Within HSE06, NaCuS [P4/nmm, No. 129] (+2% biaxial strain in the (001) plane) is found to have a calculated direct band gap of 1.622 eV.
YLiOSe [P3m1] was studied in r²SCAN, where its calculated direct band gap equals 2.256 eV.
ordered In0.25Ga0.75S [P3m1, No. 156] was studied in HSE06@PBE, where its calculated direct band gap equals 2.019 eV.
HfSnS4 [P-3m1, No. 164] was studied in LDA, where its calculated direct band gap equals 1.445 eV.
In2ScAlN4 [Cm, No. 8] (+2% uniaxial strain along [100], other dimensions held) was studied in r2SCAN+rVV10, where its calculated direct band gap equals 1.665 eV.
ordered Sc0.5Ga0.5N [P3m1, No. 156] was studied in GW (G₀W₀@PBEsol), where its calculated direct band gap equals 3.230 eV.
Within PBE, Pb2SbBr [P3m1] (+0.75% biaxial strain in the (0001) plane) is found to have a calculated direct band gap of 0.694 eV.
Within HSE06@PBE, BaCa2Sb2 [Cmc21, No. 36] is found to have a calculated direct band gap of 1.046 eV.
MgCd2SnO4 [Amm2, No. 38] (+2% uniaxial strain along [010]) was studied in optB86b-vdW, where its calculated direct band gap equals 0.682 eV.
Within rev-vdW-DF2, Mo2SSe3 [Imm2] (+2% biaxial strain in the (010) plane) is found to have a calculated direct band gap of 0.968 eV.
BaAg2S2 [P-3m1, No. 164] was studied in GW (G₀W₀@PBE), where its calculated direct band gap equals 1.613 eV.
K4PbCTe [R3m, No. 160] (on the lattice of K4PbCSe) was studied in HSE06@PBE, where its calculated direct band gap equals 1.494 eV.
B5P3As2 [R3m, No. 160] was studied in MS2, where its calculated direct band gap equals 3.065 eV.
Within HSE06@PBE, In4Ga4SSe7 [P3m1] is found to have a calculated direct band gap of 1.140 eV.
Within HSE06@PBE, SnGe2Te3 [Cm] (-3% biaxial strain in the (100) plane) is found to have a calculated direct band gap of 0.497 eV.
Within HSE06, HfSnO4 [P-4m2, No. 115] (at 15 GPa) is found to have a calculated direct band gap of 4.014 eV.